HSE06 predicts that F_O–V_O in α-Al2O3 [R-3c] (total spin moment of 1 μB in the +2 charge state and 0 μB in the +1 charge state) (remark: the pair isn't bound at some charges) has a (2+/1+) double donor level above the valence band of 3.62 eV and a (2+/1+) double donor level below the conduction band of 4.50 eV.
DD-PBE0 on HSE06 geometries predicts that B on Al's site next to S on N's site in wurtzite AlN [P63mc] (charge 0, spin 1/2, about Cs symmetry, nucleus: Al with 4 N at 1.88 to 1.92 Å, 2.49 Å from the atom with the most spin, mean of 2 alike) (remark: this charge is never the stable one) has a ²⁷Al quadrupolar coupling constant of -1.87 MHz and a spin density integrated over the atom's Voronoi cell of 0.064 electrons.
r2SCAN+rVV10 predicts that SiH2I2 adsorbate on a hydroxylated In2O3(111) surface (bixbyite structure) with a bridging OH coverage of 3.4 per nm² (0.56 intact molecules per nm²) (remark: at best metastable, as a reacted form is lower in r2SCAN+rVV10) has a surface preparation energy (distortion to the adsorption geometry) of 0.56 eV, an adsorbate strain energy (distortion/interaction analysis) of 1.43 eV, a ΔE_int of the deformed adsorbate and slab of -3.42 eV, a nonlocal dispersion component of E_ads of -0.44 eV, an adsorption-induced change in zero-point energy of 0.03 eV and a highest harmonic vibrational frequency of the adsorbate of 2215 1/cm.
r2SCAN gives Mn_i migration in bixbyite Y2O3 (path: the lowest for long-range travel, charge +2) (remark: a rival form or path lies close; the supercell may bias an open shell's anisotropy; not checked against measurements) a lowest eigenvalue of the saddle-point elastic dipole tensor relative to the orientation-averaged ground state (positive for lattice expansion) of -8.3 eV, a second-largest eigenvalue of the migration dipole tensor P_sad − ⟨Pgs⟩, ground state averaged over its orientations, positive sign for dilation of 1.6 eV and a highest principal value of the activation elastic dipole tensor (saddle point minus orientation-averaged ground state, positive for expansion) of 4.2 eV.
PBEsol (partly with r2SCAN force constants) + T-matrix and Boltzmann transport gives the point defect Na_Al in cubic AlSb (charge -2, defect conc. 1E20 cm-3, w/o free-carrier scattering) (remark: the same calculation in r2SCAN missed its lab check on dopants that give free carriers; rough, as an atom is too loosely held to be harmonic) a phonon thermal conductivity at room temperature with the defect's mass mismatch but unchanged force constants of 40.4 W m⁻¹ K⁻¹.
RPBE//rev-vdW-DF2 gives the splitting of surface-bound H2O2 into 2 surface-bound OH fragments on the (110) face of molybdenum already carrying 2.7 CH2CHCH2 per square nanometer (simulation cell of 1.12 nm² in the surface plane) (remark: no saddle, as the path falls straight to the products; a reactant or product has no intact minimum) a peak energy of the proposed pathway relative to the adsorbed products at infinite separation of 4.75 eV and an energy of the highest point on the proposed path relative to the gas-phase reactant of -0.11 eV.
LDA on r2SCAN+rVV10 geometries predicts that the short-circuited Fe/KNbO3/Fe heterostructure (tetragonal P4mm film, all layers (001)-oriented) (thickness 17 cation planes, terminated by NbO2, body-centered cubic iron strained to match the ferroelectric, abrupt junctions, single-domain state) (remark: the same calculation in r2SCAN+rVV10 missed its lab check; sensitive to the k-mesh; carriers spilled into the film in r2SCAN+rVV10, so barriers and fields reflect a pinned band edge, not the interface; includes any change in the interface's bonding) has a Φn(P away from electrode) − Φn(P toward electrode) of 0.60 eV.
LDA predicts that the layered Ruddlesden-Popper perovskite Sr3Ti2O7 (film orientation: (001), biaxial strain: -1%, space group: I4/mmm, axes: ideal Ruddlesden-Popper cell with a ≤ b) (remark: the same calculation in r2SCAN+rVV10 missed its lab check; its symmetry isn't settled; r2SCAN+rVV10 missed a lab check of how strain shifts anatase's soft mode) has a fraction of the a-axis ionic permittivity due to the soft mode of 0.62 and a relative weight of the soft mode in the phonon part of the permittivity (E ∥ b) of 0.62.
DD-r2SCAN gives V_C–H_i in cubic diamond (C) (total spin moment of 2 μB in the -1 charge state and 1 μB in the -2 charge state) (remark: such values missed their lab check) a PL band width W(0 K) for electron capture by the -1 state of 0.26 eV and an emission bandwidth at 0 K for hole capture by a center of charge -2 of 0.26 eV.
optB88-vdW//rev-vdW-DF2 gives Ti(CH3)Cl3* + AlI2* -> Ti(CH3)Cl2* + AlClI2* on Al-terminated Al3Ti (110) (remark: the same calculation in rev-vdW-DF2 missed its lab check) a transition-state energy relative to the separately adsorbed reactants of 0.43 eV.
optB88-vdW//rev-vdW-DF2 predicts that an adlayer of Al(CH3) on Rh(100) (1.16 nm² cell) (remark: not checked against measurements) has an average formation energy per adsorbate at a coverage of 0.9 nm⁻², relative to bulk Al and gas-phase CH4 and H2 of -1.85 eV, an average formation energy per adsorbate at a coverage of 6.9 nm⁻², relative to bulk Al and gas-phase CH4 and H2 of -2.05 eV, an average formation energy per adsorbate at a coverage of 8.6 nm⁻², relative to bulk Al and gas-phase CH4 and H2 of -1.86 eV and an average formation energy per adsorbate at a coverage of 10.3 nm⁻², relative to bulk Al and gas-phase CH4 and H2 of -1.57 eV.
r2SCAN + transition-state theory with a kT/h prefactor predicts that near-interface nitrogen vacancy in a-Al2O3/a-Si3N4 (0.3 Å into the amorphous Si3N4 from interface 1, total charge +1, reaction: among the atoms of the N vacancy + H2, a step that breaks Si-Si, Al-O, Al-O and H-H and forms Si-H, Si-H, Al-O and Al-H) (remark: one path at one site in one model; a more direct path may be much lower; not checked against measurements) has a decadic logarithm of the forward rate constant in 1/s, corrected for zero-point energy, at 125 °C of 4.0, a decadic logarithm of the forward rate constant in 1/s, corrected for zero-point energy, at 400 °C of 7.9, a log10 of the backward rate constant in s⁻¹, including ZPE correction, at 125 °C of -0.9 and a log10 of the backward rate constant in s⁻¹, including ZPE correction, at 400 °C of 5.0.
PBEsol gives C on S's site next to a vacancy of W in 2H-WS2 [P63/mmc] (2H polytype, at the measured lattice, charge 0, C1 symmetry, local vibrational mode: the highest of 6) a harmonic wavenumber of 818 1/cm.
LAK on r2SCAN geometries predicts that an O atom (bonded to 3 In and 1 Zn; 3.21 Å from the defect) at an O vacancy holding one H (charge -1; as H on metal; the missing O was bonded to 2 In and 2 Zn; nearest metals Zn at 2.1 Å, Zn at 2.2 Å, In at 2.5 Å, In at 2.5 Å and In at 3.2 Å) in amorphous In-Zn oxide (In:Zn = 2:1) (remark: such values missed their lab check; a learned potential made the glass; the structure isn't a minimum in HSE06; it may ionize in a larger cell; metals trap two of the electrons, and in HSE06 such forms are almost never as stable as charge +1; includes a lasting rearrangement of the glass) has a ¹⁷O quadrupole coupling constant (C_Q) of 2.36 MHz.
r2SCAN with HSE06 band edges gives the point defect Au_Ga in ordered Ga0.75Al0.25P [P-43m] (ordered phase of the alloy) a most positive stable charge state of 1 e and a lowest stable charge state of -2 e.
rev-vdW-DF2//r2SCAN+rVV10 predicts that the etch step (*Ge)(*Si)Si(OH)2 + H2O(g) + H2O(g) → (*Ge)Si(OH)3 + *SiH + H2O(g) (H2O breaking the Si-Si back bond, with a second H2O as the proton's relay; once the site has reacted with 1 H2O) on H-covered Si0.5Ge0.5(100) surface (2×1, 1 H on each dimer atom) (Si with initial-state bonds to O at 1.64 and 1.65 Å, to Si at 2.36 Å and to Ge at 2.41 Å, 2.36 Å bond cleaving, in a 1.22 nm² cell) (remark: not checked against measurements; one random arrangement of the alloy) has a simultaneous adsorption energy of both reactant molecules (below zero when bound) of -1.00 eV and a ΔEr for the most favorable site identified (isolated reactants → isolated products) of -0.82 eV.
PBEsol + Landauer transport gives Ru at the Σ13 (320)[001] symmetric tilt grain boundary in fcc Cu (substituting for Cu, 4.34 solute atoms per nm²) (remark: the same calculation in r2SCAN missed its lab check on pure metals' clean boundaries; what a magnetic solute adds depends strongly on the functional; the functionals differ on the solute's moment; may not be converged; its magnetic state is unsure) a RA_↑ of 1.17 fΩ m² and a spin-resolved specific resistance (spin down) of 1.17 fΩ m².
ωB97M-V//ωB97X-D3(BJ) gives the electron-induced heterolysis Mn(NH2)(CO)3 → Mn(CO)3⁺ + NH2⁻ in the gas phase (remark: not checked against measurements; unsure, as CCSD(T) disagrees) a thermochemical threshold at 0 K of 8.85 eV.
HSE06 predicts that Ca on Ga's site next to Mg on Ga's site in beta-Ga2O3 [C2/m] (in its lowest form at each charge) (remark: the pair may not be bound; the supercell may bias an open shell's anisotropy; its two charges lie on unlike sites or axes; not checked against measurements) has an ε(0/-1) − E_VBM at ΔV/V = -1.5% (hydrostatic) of 1.057 eV, an ε(0/-1) − E_VBM at ΔV/V = +1.5% (hydrostatic) of 1.034 eV, a (0/-1) charge transition level above the VBM at -2% biaxial strain in the (001) plane of 0.830 eV, an ε(0/-1) − E_VBM under [100] uniaxial stress at -1% strain of 0.967 eV and an ε(0/-1) − E_VBM under [100] uniaxial stress at +1% strain of 1.121 eV.
LAK on r2SCAN geometries gives an O atom (bonded to 2 In and 1 Ga; 3.33 Å from the defect) at an O vacancy with one H 2.8 Å away (charge -1; as H on metal; the missing O was bonded to 1 In, 1 Ga and 2 Zn; the metals nearest to the vacant site are Ga at 1.5 Å, In at 1.8 Å, Zn at 2.7 Å, Zn at 2.9 Å and Zn at 3.0 Å) in amorphous 3:1:2 indium-gallium-zinc oxide (remark: such values missed their lab check; a learned potential made the glass; it may ionize in a larger cell; metals trap two of the electrons, and in HSE06 such forms are almost never as stable as charge +1) a ¹⁷O quadrupole coupling constant (C_Q) of 4.50 MHz.
PBEsol ΔSCF on r2SCAN+rVV10 geometries predicts that a C atom (in C9H16HfN2; bonded to 3 H and N; one of 3 alike) of the adsorbed product of the step O-Hf(C5H5)(NMe2)2* + O → O-Hf(C5H5)(NMe2)(NMeCH2)* + OH (earlier: HfCp(NMe2)3 binds at O-H and loses NMe2 as HNMe2) on hydroxylated monoclinic HfO2(-111), with 2.3 terminal OH and 2.3 bridging OH per nm² (coverage 0.76 per nm²) (remark: its lab check passed, but had no case like this; the product may have lower forms) has an EB(C 1s) (adsorbate-free surface E_vac = 0, calibrated to one experimental line) of 290.22 eV.
r2SCAN gives O interstitial near the m-HfO2(001)/a-SiO2 interface (0.1 Å into the monoclinic HfO2 from interface 1, bonded to 1 O at charge +2, bonded to 2 Si at charge -2, Fermi level at the VBM of monoclinic HfO2, against O2 molecules) (remark: one site in one model; includes a wider rearrangement of the stack; not converged with the cell's size; its depth differs with its charge; not checked against measurements) an E_form(q = -2) of 3.43 eV.
RPBE on r2SCAN geometries gives the point defect Cr_Ni in Al3Ni2 [P-3m1] (remark: not checked against measurements) a dissolution energy of Cr with elemental bulk Cr and Ni as reference states of 2.32 eV.
HSE06 on r2SCAN+rVV10 geometries predicts that antipolar orthorhombic ZrO2 (Pbca) with 6.25% of the cations replaced by Sc and 3.12% of the anions by Cl (fully relaxed Zr30Sc2O62Cl2 supercell, one special quasi-random structure) (remark: not checked against measurements) has an energy of the highest filled state with respect to the polar Pca2_1 phase's, with the anions as the alignment reference of -0.07 eV and a CBO with respect to the polar Pca21 phase, aligned at the anions of -0.13 eV.